Computed values

TiV2Se4 (Fdd2) by r2SCAN meta-GGA => m_e* along a 1.7 m_e, electron effective mass along [010] 2.5 m_e, m_e* along c 3.5 m_e
defect chalcopyrite CdIn2Te4 (I-4) by r²SCAN+rVV10 => m_e* in the ab plane 0.13 m_e, m_e* along c 0.19 m_e; vs measured: electron mass = 0.15 m_e (approximate, nearly independent of composition across the CdIn2Se4-CdIn2Te4 alloys, thermoelectric power)
USc2Cs2Se6 (C2/m) by r²SCAN+rVV10 => m_e* along a 7.0 m_e, electron effective mass along [010] 17 m_e
Tl2KF8 (C2/m) by r2SCAN meta-GGA => electron m* at 3° relative to the c axis 2.1 m_e, electron mass in a direction 3° away from the perpendicular to the b–c plane 18 m_e, electron effective mass along [010] 22 m_e
AuRb6Br3Cl2 (C2/m) by r²SCAN+rVV10 => electron effective mass along [010] 0.42 m_e, m_e* along c 1.5 m_e, electron effective mass perpendicular to the bc plane 5.5 m_e
ThCeCa2As4 (P2/m) by r²SCAN+rVV10 => electron effective mass along [010] 14 m_e, electron effective mass at 2° from [101] 32 m_e
C15H17N3O3S (P-1) by r²SCAN+rVV10 => effective mass m_n* for electrons 7° away from the a axis 5.9 m_e, conduction-band effective mass 16° off the ac-plane normal 30 m_e, electron effective mass at 14° from the normal to the ab plane 47 m_e
PdTlNaF6 (P42nm) by r2SCAN meta-GGA => m_e* in the ab plane 0.83 m_e, m_e* along c 0.74 m_e
La7ReCl12 (R-3) by r²SCAN+rVV10 => m_e* in the ab plane 4.4 m_e, m_e* along c 1.5 m_e
Na4MoO2N2 (P-1) by r2SCAN meta-GGA => electron effective mass at 10° from [1−10] 0.60 m_e, electron effective mass at 10° from [110] 0.85 m_e, electron effective mass at 5° from the normal to the ab plane 2.3 m_e
Zr2MnNa2S6 (C2/m) by r2SCAN meta-GGA => electron effective mass along [010] 0.68 m_e, electron mass in a direction 18° away from the perpendicular to the b–c plane 0.96 m_e, electron m* at 18° relative to the c axis 2.4 m_e
NbTi3AlCa5Si5O25 (P-1) by r2SCAN meta-GGA => electron effective mass along [010] 0.84 m_e, electron mass in a direction 3° away from the perpendicular to the b–c plane 8.8 m_e
Rb2CaNpTe4 (P2/m) by r²SCAN+rVV10 => electron effective mass along [010] 2.0 m_e, effective mass m_n* for electrons 3° away from the a axis 23 m_e
V2Mn5Pb3O16 (P-3m1) by r²SCAN+U => m_e* in the ab plane 0.97 m_e, m_e* along c 9.1 m_e
C26H20B2F8N8Pd (P-1) by r²SCAN+rVV10 => electron effective mass at 9° from [10−1] 4.8 m_e, conduction-band effective mass 15° off the ac-plane normal 25 m_e
W2ZnLa2Ba2O12 (R-3) by r2SCAN meta-GGA => m_e* in the ab plane 2.3 m_e, m_e* along c 30 m_e
RuYO3 (Pnma) by r2SCAN meta-GGA => m_e* along a 2.5 m_e, m_e* along c 2.7 m_e, electron effective mass along [010] 3.9 m_e
Ru2OF5 (P3121) by r2SCAN meta-GGA => m_e* in the ab plane 11 m_e, m_e* along c 12 m_e
GaLiCs2Cl6 (P-3m1) by r²SCAN+rVV10 => m_e* in the ab plane 0.73 m_e, m_e* along c 2.4 m_e
IrGdCl6 (C2) by r²SCAN+rVV10 => electron effective mass at 6° from [101] 1.3 m_e, electron effective mass along [010] 6.0 m_e, electron effective mass at 5° from [10−1] 26 m_e
PuPb2NaCl8 (P2/m) by r²SCAN+rVV10 => conduction-band effective mass along the [101] axis 3.6 m_e
Fe2Na8O7 (P21/c) by r²SCAN+U => effective mass m_n* for electrons 2° away from the a axis 0.53 m_e, electron effective mass along [010] 0.56 m_e, electron effective mass at 2° from the normal to the ab plane 0.59 m_e
Mg3Sb2 (R-3c) by r²SCAN+rVV10 => m_e* in the ab plane 0.39 m_e, m_e* along c 0.36 m_e
SrZnSb (C2/m) by r²SCAN+rVV10 => electron effective mass along [010] 0.25 m_e, effective mass m_n* for electrons 6° away from the a axis 0.33 m_e, electron effective mass at 6° from the normal to the ab plane 2.5 m_e